Simulation summary

When Pb<sub>2</sub>CrO<sub>5</sub> (C2/m) is calculated with DFT (r2SCAN), the mass per unit volume is 6.98 g cm⁻³, the energy above the lowest-energy combination of other phases is -35 meV per atom and the cohesion energy is 4.59 eV per atom. When Pb2CrO5 (C2/m) is measured, the density is 7.01 g/cm³ (phoenicochroite).
When Li<sub>2</sub>YBiI<sub>6</sub> (Pm) is calculated with r2SCAN+D4, the mass per unit volume is 4.77 g cm⁻³.
When Rb<sub>2</sub>Be<sub>2</sub>PtSe<sub>4</sub> (C2/m) is calculated with r2SCAN+rVV10, the mass per unit volume is 5.45 g cm⁻³, the energy above the lowest-energy combination of other phases is 13 meV per atom and the cohesion energy is 3.93 eV per atom.
When NiFeO<sub>2</sub> (I4<sub>1</sub>/amd) is calculated with r2SCAN+U, the mass per unit volume is 6.26 g cm⁻³ and the energy above the lowest-energy combination of other phases is 76 meV per atom.
We ran DFT (r2SCAN) on Ruddlesden–Popper Sr<sub>3</sub>V<sub>2</sub>O<sub>7</sub> (I4/mmm) and found that its mass per unit volume is 5.33 g cm⁻³, its energy above the lowest-energy combination of other phases is -1 meV per atom, its cohesion energy is 5.93 eV per atom and its density of states at the Fermi energy is 0.22 per eV per atom.
We ran DFT (r2SCAN) on WRe<sub>2</sub>B (Pnma) (non-spin-polarized) and found that its mass per unit volume is 18.63 g cm⁻³, its cohesion energy is 7.55 eV per atom and its density of states at the Fermi energy is 0.46 per eV per atom.
When Ca<sub>2</sub>P<sub>2</sub>Se<sub>6</sub> (P2<sub>1</sub>/c) is calculated with r2SCAN+rVV10, the mass per unit volume is 4.14 g cm⁻³ and the cohesion energy is 3.84 eV per atom.
We ran r2SCAN+rVV10 on Zr<sub>3</sub>N<sub>3</sub>SCl (R-3m) and found that its mass per unit volume is 5.12 g cm⁻³, its energy above the lowest-energy combination of other phases is 7 meV per atom and its cohesion energy is 6.68 eV per atom.